First-principles data

- Sn2Pd9Ca (P4/mmm, #123): r²SCAN abs. cross section per particle volume (small sphere in water, 400–700 nm) 16 μm²/μm³, abs. cross section per particle volume (small sphere in water, 700–1350 nm) 3.4 μm²/μm³
- InRh6Mo (P4/mmm, #123): r²SCAN bare intraband plasma frequency ħω_p 4.73 eV, minimum Drude plasma frequency over polarization directions 3.71 eV, lowest plasmon excitation energy 21.48 eV, plasmonic quality factor −ε_1/ε_2 at 633 nm 0.04, solar-weighted absorptance of an optically thick sample 29 %, T_lum (film thickness 10 nm) 7 %
- InBi2Rb3S6 (C2/m, #12): r2SCAN+rVV10 Bader volume averaged over Rb sites 27.3 Å³, Bader volume averaged over Bi sites 22.3 Å³, Bader volume averaged over In sites 15.8 Å³, Bader volume averaged over S sites 30.9 Å³
- Zr6MgSc (Amm2, #38): r²SCAN Bader volume averaged over Sc sites 14.5 Å³, Bader volume averaged over Mg sites 7.7 Å³, Bader volume averaged over Zr sites 27.4 Å³
- Hg7P6Br4 (P21/c): r²SCAN elastic constant C44 18.1 GPa, elastic constant C55 19.0 GPa, elastic constant C66 20.9 GPa, elastic constant C15 4.9 GPa, elastic constant C25 4.0 GPa, elastic constant C35 -4.1 GPa
- PtMgCa2O6 (P21/c, #14): r²SCAN B_0 145 GPa
- KInP2S7 (C2): r²SCAN per-atom electron population of the occupied S(3p) states 4.6, occupied S 3p band center relative to the valence band maximum -2.24 eV
- Pt4La2Ge3As (P-4m2, #115): r²SCAN electric field gradient (EFG) V_zz at lanthanum nuclei -2.50 ×10²¹ V/m², electric field gradient asymmetry η at the lanthanum nucleus 0.35, La NQCC (absolute value) 12.4 MHz, highest La NQR frequency 2.63 MHz, electric field gradient (EFG) V_zz at arsenic nuclei -6.82 ×10²¹ V/m², electric field gradient asymmetry η at the arsenic nucleus 0.00